Pt2S2SeTe (P21/m) was studied in AM05, where its mean density of states in a window of roughly ±0.4 eV centred on EF equals 0.278 states/eV per atom.
tetragonal Zr8Ru3Zn (No. 123) was studied in MACE-MPA-0 (machine-learned potential), where its formation energy equals -0.36 eV atom⁻¹.
Within DSH, orthorhombic MgAsP (No. 21) (shear strain of +0.75% between the [001] and [010] directions) is found to have a calculated band gap of 1.81 eV.
Within HSE06+D3(BJ), monoclinic VReSe4 (No. 8) (pressurized to 6 GPa) is found to have a cell volume per atom of 17.2 Å³ per atom.
Within optB88-vdW, tetragonal CaMgSb (No. 139) is found to have a calculated band gap of 0.00 eV.
Within PET-OMat-S (machine-learned potential), KCaSbCl6 (P312) is found to have a bulk elastic modulus of 13 GPa.
tetragonal LaAgOSe (No. 129) was studied in HLE17, where its directional harmonic mean hole mass ⟨1/mh*⟩⁻¹ equals 0.604 m_0.
C16H22Br6F2N2Sn (P-1) was studied in SevenNet-l3i5+D3(BJ) (machine-learned potential), where its Voigt–Reuss–Hill shear modulus equals 4.36 GPa, its E_Hill equals 11.76 GPa and its Poisson's ratio (Hill) equals 0.347.
MgGeO3 (P21/m) (at 1 GPa) was studied in HSE06+D3, where its lattice parameter along the a axis equals 5.517 Å, its b equals 2.967 Å, its cell parameter along the c axis equals 7.335 Å, its density ρ equals 4.053 g/cm^3, its mean nearest-neighbor separation equals 1.782 Å and its shortest O–neighbor distance in the first coordination shell equals 1.714 Å. Experimentally, MgGeO3 (ilmenite, R-3) at ambient pressure has a density of 4.97 g/cm³.
tetragonal Pd2Ga (No. 140) was studied in r2SCAN meta-GGA (remark: without LO-TO splitting), where its highest phonon wavenumber at q = 0 (without LO–TO splitting) equals 276 cm-1.
triclinic C8H16N2O8S2 (No. 2) was studied in rVV10 (remark: doubtful: the cell isn't fully relaxed), where its effective mass of electrons equals 3.61 m_0.
monoclinic C2H5N7O4 (No. 14) (pressurized to 0.5 GPa) was studied in r2SCAN+D3(BJ), where its frequency of the lowest Γ-point optical mode (negative values denote imaginary frequencies) equals 47.37 cm-1.
orthorhombic Zr2IrNi (No. 38) was studied in RPA@r2SCAN, where its formation energy equals -0.67 eV atom⁻¹.
triclinic Ag2CuPO4 (No. 1) (+0.8% [001] uniaxial strain) was studied in SevenNet-l3i5 (machine-learned potential), where its elastic strain energy equals 0.099 meV per atom and its uniaxial stress (tension positive) equals 0.283 GPa.
Within MS-PBEl, rhombohedral Mo3Si4C7 (No. 160) (remark: doubtful: the average over energy may be far from the value at the Fermi level itself, and can even change the other way) is found to have a mean density of states in a window of roughly ±0.4 eV centred on EF of 0.344 states/eV per atom.
Within DFT (PBEsol), trigonal Ga2In4As3Sb3 (No. 156) is found to have a Voigt–Reuss–Hill shear modulus of 24.91 GPa, an E_Hill of 64.00 GPa, an elastic stiffness coefficient c11 of 85.00 GPa, an elastic stiffness coefficient c12 of 30.92 GPa, an elastic stiffness coefficient c13 of 28.69 GPa and an elastic stiffness coefficient c33 of 100.2 GPa.